DFT (PBE) run on MgCoTi2O6 (R3), +2.4% uniaxial strain along [1-100] finished: volume per atom = 10.6 Å³ per atom
PBE+D3(BJ) run on bismuth antimonate (BiSbO4) (P21/c, #14), -4.5% biaxial strain parallel to (001), zero out-of-plane strain finished: calculated direct band gap = 1.633 eV
DFT (PBEsol) run on BaTeSe (Fmmm) finished: calculated direct band gap = 0.988 eV
PET-OMAD-S (machine-learned potential) run on MgZnO2 (R-3m, #166), -3% uniaxial deformation along [0001], cell otherwise fixed finished: strain-induced change in total energy = 8.940 meV atom⁻¹, uniaxial stress (tension positive) = -10.04 GPa